carbon substituted for silicon near the interface of SiO2 with the (1-100) face of 4H-SiC (2.8 Å into the 4H-SiC from interface 1, at a site bonded to 4 C) was studied in HSE06 (remark: one site in one model; one charge is only metastable; not converged with the cell's size; this method missed its lab check), where its thermodynamic transition level ε(-1/-2) relative to the valence band maximum of amorphous SiO2 equals 5.51 eV and its (-1/-2) charge transition level below the CBM of amorphous SiO2 equals 1.96 eV.